Simulation summary

Task: estimate the r²SCAN result for ZnBeTe2 (space group Pmn21).
Answer: compression modulus 54 GPa